Simulation summary

rev-vdW-DF2 run on PbSnO3 in P4mm (remark: without LO-TO splitting) finished: highest-frequency Γ mode without LO–TO splitting = 635 cm-1
PBEsol run on PtSnTe4 in P-3m1, trigonal (remark: doubtful: it includes the strain energy of another functional's geometry) finished: heat of formation = -0.24 eV atom⁻¹
PBEsol run on Sc6NiTe2 in P-62m, -2.4% uniaxial strain along [11-20], other dimensions held finished: mean nearest-neighbour (NN) spacing = 2.773 angstrom, shortest Ni–X distance (X in the first shell) = 2.566 angstrom, longest Ni bond length in the first coordination shell = 2.634 angstrom
PBEsol run on ordered CuGa0.5Al0.5O2 in P-3m1, trigonal, +1% biaxial strain in the (0001) plane finished: (0001) out-of-plane strain = -0.383 %
r2SCAN run on MnFe2Pt3Ni6 in Pmm2, +4.5% shear strain between [001] and [100] finished: N(E) within ~0.4 eV of E_F = 0.510 states/eV per atom, spin polarization ratio near the Fermi energy = -40.33 %, largest on-site spin moment = 3.711 μB
B3LYP run on Pb2SnTiO6 in P4mm finished: computed band gap = 3.62 eV
PBEsol run on ZrSSe, two-dimensional structure finished: orientationally averaged effective hole mass (harmonic average) = 0.192 m0
PBE run on InSc3Y2As6 in Cm, monoclinic finished: N(E) within ~0.4 eV of E_F = 0.234 states/eV per atom
LDA run on Na2PdF6 in Fm-3m finished: electron effective mass = 1.23 m0
MACE-MPA-0 (machine-learned potential) run on KLaGeO4 in P4/nmm finished: min. optical phonon freq. at Γ (imag. as negative) = 56.73 cm-1
PBE run on CuAu-ordered InGaP2 in P-4m2, +3% biaxial strain in the (001) plane (remark: doubtful) finished: low-frequency dielectric constant = 15.8
LAK run on LaRu2P2 in I4/mmm, +2.4% biaxial strain in the (110) plane finished: cell volume per atom = 19.1 Å3/atom
PW91 run on TaTiBa2O6 in P4/mmm, tetragonal finished: cell volume per atom = 13.6 Å3/atom
PBE run on ZnPbSeTe in R3m, rhombohedral finished: orientationally averaged effective hole mass (harmonic average) = 0.591 m0
SevenNet-l3i5 (machine-learned potential) run on ordered Ta0.75Nb0.25C in Pm-3m, cubic, +1.6% biaxial strain in the (001) plane finished: energy relative to the unstrained structure = 12.62 meV/atom, mean in-plane normal stress in the tension-positive convention = 10.89 GPa
r2SCAN run on CsCl-type ZrCu finished: cell volume per atom = 17.2 Å3/atom